HSE06 run on monoclinic Zn4CdSe2Te3 (Cm) finished: computed minimum direct band gap = 1.729 eV
r2SCAN run on Mg3BN3 (P63/mmc), Ge substituting for N (4-fold site), 1 in 18 finished: unit-cell parameter a = 3.568 angstrom, c lattice constant = 16.33 angstrom, d_avg (doped site to nearest atom) = 1.888 angstrom, ΔV/V (per-atom volumes) = 4.333 %
WC run on tetragonal Pd4Nb (I4/m), (100) surface plane, film thickness 12.5 Å (remark: doubtful: it includes the strain energy of another functional's geometry) finished: γ_surf = 2.36 J m-2
r2SCAN run on tetragonal ZnPd2Mg (P4/mmm), neutral Mg vacancy defect, 32 atoms per supercell, pure elements as reference finished: E_f = 2.12 eV
r2SCAN run on Na3CoO2 (P42/mnm), Mg substituting for Na (11-fold site), 1 in 24 finished: total spin magnetic moment of the cell = 17 μ_B, maximum local spin moment = 1.822 μ_B
HSE06 run on cubic silver arsenate (P-43n), Cu dopant on an As site, 1 of 4 replaced finished: density of states N(E) averaged over approximately E_F ± 0.4 eV = 0.192 states/eV per atom, spin polarization near the Fermi level = -80.98 %, total spin magnetic moment of the cell = 4 μ_B, maximum local spin moment = 0.977 μ_B
revTPSS run on cubic Laves phase Cr2Hf, neutral Cr vacancy defect, 24 atoms/cell finished: density of states N(E) averaged over approximately E_F ± 0.4 eV = 0.984 states/eV per atom
HSE12 run on TlI3 (Pnma), (001) surface, 9.6 Å film finished: E_vac − E_VBM = 6.97 eV
HSE06 run on MgNi6Ga8 (R-3), (10-11) surface, 11.2 Å film finished: density of states N(E) averaged over approximately E_F ± 0.2 eV = 0.257 states/eV per atom
r2SCAN+rVV10 run on TaMo3ReS10 (Cm), sheet, 1 layer finished: electron affinity χ = 4.80 eV
PET-MAD-S 1.6 (machine-learned potential) run on monoclinic HgPb5Se6 (C2/m) finished: V/N = 28.7 Å³/atom
r2SCAN run on rhombohedral InZnPS (R3m), (11-20) surface plane, film thickness 16.0 Å finished: electron affinity χ = 3.87 eV
r2SCAN+rVV10 run on hexagonal SnAu6Pd (P-6m2) finished: density of states N(E) averaged over approximately E_F ± 0.4 eV = 0.313 states/eV per atom
LDA run on Pd2Ni (C2/m) finished: density of states N(E) averaged over approximately E_F ± 0.2 eV = 1.677 states/eV per atom, spin polarization near the Fermi level = -61.72 %, maximum local spin moment = 0.833 μ_B
r2SCAN+SOC run on orthorhombic Al4Cu2NiRh (Amm2), neutral Rh vacancy defect, 32 atoms/cell finished: density of states N(E) averaged over approximately E_F ± 0.4 eV = 0.282 states/eV per atom
N12-SX run on tetragonal ZnCdO2 (I-42d), neutral Cd vacancy defect, 32 atoms/cell finished: computed ε(lowest unoccupied) − ε(highest occupied) = 0.967 eV, total spin magnetic moment of the cell = 2 μ_B, maximum local spin moment = 0.409 μ_B
PBEsol run on orthorhombic Ga3AgSr2 (Fmmm), Zn dopant on a Ga site (site 1 of 2), 1 of 18 replaced finished: density of states N(E) averaged over approximately E_F ± 0.4 eV = 0.597 states/eV per atom
r2SCAN run on orthorhombic BiSc2SbO8 (Immm) finished: V/N = 12.4 Å³/atom
HSE03 run on rhombohedral CoIr2Ti4 (R-3m), neutral Co antisite on the Ir site, 28 atoms/cell finished: density of states N(E) averaged over approximately E_F ± 0.4 eV = 0.589 states/eV per atom, spin polarization near the Fermi level = 21.79 %, maximum local spin moment = 1.821 μ_B
r2SCAN+SOC run on orthorhombic AlY4S3 (Cmmm), neutral Al vacancy defect, 32 atoms/cell finished: density of states N(E) averaged over approximately E_F ± 0.4 eV = 0.391 states/eV per atom
r2SCAN+rVV10 run on rhombohedral Ga3In4N7 (R3m), neutral N vacancy defect (site 5 of 7), 42 atoms/cell (remark: doubtful: the moment doesn't fit the electron count, so bands are partly filled on this k-mesh) finished: computed widest band gap in the vicinity of the Fermi level = 0.677 eV, computed ε(lowest unoccupied) − ε(highest occupied) = 0.000 eV
r2SCAN+D3(BJ)-ATM run on Sr2ZnPAs (Cmc21), (110) surface, 4.1 Å film finished: electron affinity χ = 1.81 eV
PBEsol run on tetragonal WNb4Ge3 (I4/mcm) finished: V/N = 16.0 Å³/atom
CAM-B3LYP run on NaGaGeS4 (I-4) finished: computed widest band gap in the vicinity of the Fermi level = 6.700 eV, computed ε(lowest unoccupied) − ε(highest occupied) = 6.700 eV
r2SCAN run on orthorhombic pentatantalum trisilicide (Fmmm), Au dopant on a Si site (10-fold site), 1 of 12 replaced finished: density of states N(E) averaged over approximately E_F ± 0.4 eV = 0.294 states/eV per atom
r2SCAN run on Pd3B (Pnma), Pt substituting for Pd (13-fold site), 1 in 24 finished: substitutional energy = -0.04 eV
PBEsol run on tetragonal NiBa2SbO6 (I4/mmm), Sr dopant on a Ba site, 1 of 6 replaced (remark: doubtful: the average over energy may be far from the value at the Fermi level itself, and can even change the other way) finished: density of states N(E) averaged over approximately E_F ± 0.4 eV = 0.357 states/eV per atom
PBEsol run on InGeTe2 (R-3m) finished: V/N = 27.2 Å³/atom
r2SCAN+SOC run on tetragonal WNbTa2C4 (P4mm), (110) surface plane, film thickness 6.6 Å (remark: doubtful: it includes the strain energy of another functional's geometry) finished: γ_surf = 1.54 J m-2
PET-OMat-S+D3(BJ) (machine-learned potential) run on MgCd4Se5 (Cm) (remark: without LO-TO splitting) finished: highest-frequency Γ mode without LO–TO splitting = 287 cm⁻¹
HISS run on rhombohedral Cu3CaS3 (R-3), Pb dopant on a Ca site, 1 of 4 replaced finished: density of states N(E) averaged over approximately E_F ± 0.4 eV = 0.413 states/eV per atom
rev-vdW-DF2 run on tetragonal Ag2BaF12 (P-4m2) finished: formation energy from the elements = -1.44 eV per atom